Simulation summary

Calculations on Sc2Se3 (Fddd, orthorhombic) with r2SCAN yield a crystal density of 4.48 g/cm^3, a formation energy with respect to competing phases of -100 meV per atom and an atomisation energy per atom of 5.10 eV per atom. Experiment gives it a density of 4.55 g/cm³ (Sc2S3 type, orthorhombic, 298 K) and a cohesive energy of 4.91 eV per atom (heats of formation).

With r2SCAN, we obtain for Ca2Pt12Si7 (P-3, trigonal) a crystal density of 13.11 g/cm^3, a formation energy with respect to competing phases of 20 meV per atom, an atomisation energy per atom of 5.89 eV per atom and a Fermi-level density of states of 0.39 per eV per atom.

With r2SCAN, we obtain for NiVO4 (Cmcm, orthorhombic) a crystal density of 4.38 g/cm^3.

With r2SCAN, we obtain for Mn4As3 (C2/m, monoclinic) a crystal density of 6.16 g/cm^3, a formation energy with respect to competing phases of 23 meV per atom, an atomisation energy per atom of 3.49 eV per atom and a Fermi-level density of states of 0.28 per eV per atom.